We ran PBEsol on HSE06 geometries on the model's 2 O atoms bonded to three In and one Zn in the amorphous InGaZn4O7 in a stack of amorphous InGaZn4O7 with an amorphous Al2O3 overlayer (remark: atoms' shifts narrowly missed their lab check; one small model of the interface) and found that its mean initial-state O 1s binding energy shift relative to the average in the amorphous InGaZn4O7 interior is 0.00 eV, its initial-state O 1s XPS shift (minimum, referenced to the average peak position inside the amorphous InGaZn4O7 film) is -0.34 eV and its maximum O 1s binding-energy shift in the initial-state approximation, referenced to the mean in the amorphous InGaZn4O7 interior is 0.34 eV.

When the gas-phase dissociation InMe3(NMe3)⁻ (in loosely held pieces) → InMe2(NMe3) + CH3⁻ is calculated with ωB97M-V//ωB97X-D3(BJ) (remark: not checked against measurements; the ion is at best metastable; a dipole-bound anion wouldn't show in this basis), the dissociation energy at 0 K is 2.36 eV.